We ran DFT (r2SCAN) on AlInPAs in R3m, no. 160 (+3% biaxial strain in the (0001) plane, other dimensions held) and found that its calculated E_gap is 1.31 eV. When Ca2NI in P6_3/mmc, no. 194 (at 1 GPa) is calculated with hybrid DFT (HSE06), the calculated min. direct gap is 3.544 eV.